Simulation summary

Compound  Space group  Theory  Result
Zn₄Si₃GeO₁₂  P1̄  PBEsol  mean Si–neighbor distance (6 nearest neighbors) 1.813 angstrom
Ti₄Hf₂SiGeO₁₆  Immm  r²SCAN  mean Si–neighbor distance (6 nearest neighbors) 1.826 angstrom
Ni₂PdPtSi₄  Pm  r²SCAN  mean Si–neighbor distance (6 nearest neighbors) 2.431 angstrom
La5Si2O12  C2/m  PBEsol  mean Si–neighbor distance (6 nearest neighbors) 1.841 angstrom
HfSi₃O₈  Immm  r²SCAN  mean Si–neighbor distance (6 nearest neighbors) 1.820 angstrom
Zn₄Pt₈SiGe₃  Cm  r²SCAN  mean Si–neighbor distance (6 nearest neighbors) 2.433 angstrom; mean Ge–neighbor distance (6 nearest neighbors) 2.523 angstrom